## full-Heusler Mn2SiV, at 7.5 GPa
GGA-PBEsol results
remark: without LO-TO splitting
highest phonon wavenumber at q = 0 (without LO–TO splitting): 393 cm-1

## Ba4Zn2SbAsBi2 (Cm), on the lattice of Sr4Zn2SbAsBi2
HSE results
theoretical electronic band gap: 0.42 eV

## Br6InRbSn (P312, #149)
HSE results
theoretical electronic band gap: 2.88 eV

## Cd6HgS6Se (R3m, #160)
PET-OMat-S (machine-learned potential) results
bulk modulus: 51 GPa

## Al3CoSc3Sn2 (P-62m, #189)
MACE-MPA-0 (machine-learned potential) results
Voigt–Reuss–Hill shear modulus: 47.61 GPa
Hill Young's modulus EH: 119.3 GPa
stiffness matrix element C11: 127.0 GPa
stiffness matrix element C12: 54.24 GPa
stiffness matrix element C13: 55.03 GPa
stiffness matrix element C33: 144.7 GPa

## Cu3GeMg3 (R-3m, #166)
HSE results
N(E) within ~0.2 eV of EF: 0.276 states/eV per atom

## Br5ClCs2InNa (I4mm, #107)
DFT-LDA results
electron band mass: 0.29 m_e

## Br4C6O6Ru2 (C2/m, #12), at 1 GPa
DSH results
theoretical electronic band gap: 5.10 eV